formula	space group	system	method	remark	result
elementary step cyclo[C(CH₂CH₃)CH₂CH₂CHCHCH]* → cyclo[C(CH₂CH₃)CH₂CHCHCHCH]* + H* on the Ru(101̄5) surface	-	-	harmonic transition-state theory on optB88-vdW//rev-vdW-DF2	the same calculation in rev-vdW-DF2 missed its lab check on barriers	log10 of the forward rate constant in s⁻¹ (200 °C) 10.6; log10 of the forward rate constant in s⁻¹ (300 °C) 11.0; log10 of the forward rate constant in s⁻¹ (400 °C) 11.3; log10 of the backward rate constant in s⁻¹ (300 °C, per site at unit coverages) 7.1; log10 of the reaction probability per collision from the gas (300 °C) 0.0
amorphous InGaZnO_x (In/Ga/Zn molar ratio 4/1/1)	-	In atom (neighbours O at 2.03, 2.04, 2.22 and 2.60 Å; H at 1.80 Å; nearest metal In at 3.32 Å; 1.8 Å from the defect) at an O vacancy holding one H (charge +1; as H on metal; the missing O was bonded to 4 In; nearest metals In at 2.0 Å, In at 2.1 Å, In at 2.2 Å, In at 2.8 Å and In at 3.7 Å)	HSE06 on r²SCAN geometries	such values missed their lab check, which had only other elements; a learned potential made the glass	quadrupole coupling C_Q of ¹¹⁵In 308 MHz; field-gradient asymmetry η 0.53
F on O's site in amorphous Ga-Zn oxide (Ga:Zn = 1:1)	-	at an O site originally bonded to Ga at 1.84 Å, Ga at 1.86 Å, Zn at 1.94 Å	DFT (r2SCAN)	a learned potential made the glass; not checked against measurements; one site in one model	reaction energy of filling the O vacancy (negative if favourable) (from ½F2, charge 0 when empty and +1 when filled, Fermi level at the conduction band minimum) -3.84 eV; reaction energy of filling the O vacancy (negative if favourable) (from ½F2, charge +2 when empty and +1 when filled, Fermi level at the conduction band minimum) -4.50 eV
hydroxylated α-cristobalite SiO₂(101) (single silanols, 4.9 OH/nm²)	-	Sn atom (in C4H14N3Sn; bonded to 3 N, and to O of the surface) of the adsorbed product of the step O-Sn(NMe2)3* + NH3 → O-Sn(NH2)(NMe2)2* + HNMe2 (earlier: Sn(NMe2)4 binds at O-H and loses NMe2 as HNMe2), coverage 0.61 per nm²	PBEsol ΔSCF on r²SCAN+rVV10 geometries	its lab check passed, but had no case like this; its calibration, in a metal, may not carry over; the product may have lower forms	core-level Sn 3d5/2 binding energy (from the vacuum level of the adsorbate-free surface, calibrated to one measured line) 492.52 eV
one Mo atom on free-standing monolayer 1H-MoTe2 with one Mo vacancy	-	where it lands, in a periodic sheet of 62 atoms	r²SCAN+rVV10	-	highest filled level relative to the vacuum (on the atom's side) -4.61 eV; lowest empty level relative to the vacuum (on the atom's side) -4.18 eV
AlH₂I adsorbed on the Al/Co-terminated CoAl(110) surface	-	-	optB88-vdW//rev-vdW-DF2	the same calculation in rev-vdW-DF2 missed its lab check; some starts fell apart, so it may be short-lived	adsorption energy (negative if bound) -3.43 eV; formation energy (against Al(s), HI(g) and H2(g)) -3.68 eV
elementary step CH₃CHCH₂* + * → CH₂CHCH₂* + H* on Ir(111)	-	-	harmonic transition-state theory on r²SCAN+rVV10//rev-vdW-DF2	the same calculation in rev-vdW-DF2 missed its lab check on barriers	log10 of the forward rate constant in s⁻¹ (200 °C) 9.1; log10 of the forward rate constant in s⁻¹ (300 °C) 9.7; log10 of the forward rate constant in s⁻¹ (400 °C) 10.2; log10 of the backward rate constant in s⁻¹ (300 °C, per site at unit coverages) 4.1; log10 of the reaction probability per collision from the gas (300 °C) 0.0
amorphous HfO₂ surface with a starting OH density of 6.7 nm⁻², of which 1.7 nm⁻² has been replaced by bromine	-	reaction OH(surface) + HBr(g) → Br(surface) + H2O(g), 1.20 nm² cell	RPBE//r²SCAN+rVV10	not checked against measurements; a rebuilt layer, which a real surface needn't reach; one patch of a glass that a learned potential made	mean reaction energy (from zero up to this coverage) -0.56 eV; mean reaction energy (from 0.8 per nm² up to this coverage) -0.46 eV
CpTiCl3* + AlH₂* → CpTiCl2* + AlH₂Cl* on the Al-terminated Al₃Ti(110) surface	-	-	rev-vdW-DF2	this method missed its lab check; only an estimate, as no saddle converged	activation barrier from the separately adsorbed reactants 0.40 eV
Nb	Im3̄m	Ag_Nb at the 1/2⟨111⟩ edge dislocation, Burgers vector 1/2⟨111⟩, line along ⟨112⟩, glide plane (110), one defect per 8.0 Å of line	DFT (PBEsol)	-	distance from Ag to its nearest atom (at the core) 2.63 Å; Löwdin charge of Ag (at the core) 0.61 e; distance of its best site from the core's centre 2.1 Å; excess Voronoi volume of its best site in the clean core -3.1 %
Si₃N₄ with an amorphous structure	-	reaction Si-N + HCl → Si-Cl + H-N of one molecule with one Si-N bond, lowest found in a search over such bonds	r²SCAN on r²SCAN+rVV10 geometries	the same calculation in r2SCAN+rVV10 missed its lab check on reaction energies; a learned potential made the glass; the attacked bond doesn't fully break	reaction energy (from the free gas and the empty glass, negative if favourable) 0.27 eV
amorphous InGaZnO₄ quenched at 270 K/ps	-	In atom (bonded to 6 O; 3.54 Å from the defect) at interstitial H (charge -1; as H on metal; nearest metals Ga at 1.7 Å, Zn at 1.8 Å, Zn at 2.6 Å, In at 3.0 Å and Ga at 3.1 Å)	DFT (r2SCAN)	such values missed their lab check, which had only other elements; a learned potential made the glass; usually not the lowest form at this charge	quadrupole coupling C_Q of ¹¹⁵In -230 MHz; field-gradient asymmetry η 0.43